Simulation summary

- amorphous SiO₂ slab bearing 4.1 OH per square nanometer of surface, band of the torsion of OH bonded to Si (one mode per cell) at the reacting site before the step O-H* + O-Ru(EtCp)* → (O)2Ru* + EtCpH (earlier: Ru(EtCp)(dmpd) binds at O-H and loses dmpd as Hdmpd; dmpd = 2,4-dimethylpentadienyl), cell area 1.5 nm²: r²SCAN+rVV10 (remark: not checked against measurements; one small patch, and a learned potential made the glass) integrated IR absorption intensity per cell, polarised along the surface normal 0.5 km/mol
- ferroelectric orthorhombic hafnium dioxide, (Ti_Hf–Hᵢ) defect complex, charge -2, C1 symmetry, local vibrational mode: the highest of 3: HSE06 at r²SCAN's lattice harm. freq. 1576 cm⁻¹